Calculated properties

Calculations on the gas-phase ligand exchange CuI + HN(CH<sub>3</sub>)<sub>2</sub> → Cu(N(CH<sub>3</sub>)<sub>2</sub>) + HI with ωB97X-D3(BJ) yield a length of the reacting Cu–I bond in the first reactant of 2.37 Å, a MBO(Cu–I) for the reacting bond in the first reactant of 1.04, a Hirshfeld atomic charge on copper in reactant 1 of 0.36 e, a r(H-N) for the reacting bond of reactant 2 of 1.01 Å and a BO_Mayer(H–N) of the reacting bond in reactant 2 of 0.98.